Simulation summary

compound & space group & theory & result \\
\hline
calcium rhodium germanide Ca2Rh2Ge & C2/c & r²SCAN & nearest neighbours (Rh–Ge) 2.46 Å; nearest neighbours (Ca–Rh) 2.98 Å \\
cesium gallium fluoride Cs3Ga2F9 & P6_3/mmc & r²SCAN & elastic constant (C11) 46.2 GPa; elastic constant (C12) 23.9 GPa; elastic constant (C13) 14.1 GPa; elastic constant (C33) 35.0 GPa; elastic constant (C44) 12.3 GPa \\